DFT results

RbTlSiSe3 (space group C2/m) by r2SCAN+rVV10 -> field gradient Vzz (Si) -2.24 ×10²¹ V/m², field gradient's asymmetry (Si) 0.96
Rb3TcH8 (space group #121) by r²SCAN -> energy above hull 0.0 meV/atom, cohesive energy 2.56 eV/atom, density 3.39 g/cm³
RbHg2MnBr8 (space group #2) by r2SCAN+U+rVV10 -> nearest neighbours (Mn–Br) 2.42 Å, nearest neighbours (Hg–Br) 2.58 Å, nearest neighbours (Rb–Br) 3.54 Å
Ca2IrSi (space group R3m) by r2SCAN+rVV10 -> elastic constant (C11) 101 GPa, elastic constant (C12) 54.4 GPa, elastic constant (C13) 15.6 GPa, elastic constant (C33) 42.4 GPa, elastic constant (C44) 6.2 GPa, elastic constant (C14) 3.0 GPa